DFT results

At the GGA-PBEsol level, the (11-20) surface of Mg2PbS3 [P-3m1] (9.5 Å film) shows an ionization potential of 4.49 eV.

According to HSE06+BSE, a (10-10)-oriented surface of CaAgBi [No. 186] (4.2 Å film) has a binding energy of the lowest zero-momentum exciton of 0.517 eV.

At the GGA-PBEsol level, a Mg_{i} (q = 0) center in SrMgAl3 [No. 119] (45-atom cell) shows a DOS within ~0.4 eV of E_F of 0.321 states/eV per atom.

According to HSEsol, a v_{Ca} (q = 0) center in Ca3Mg4 [No. 176] (28-atom cell) has a DOS within ~0.4 eV of E_F of 0.618 states/eV per atom.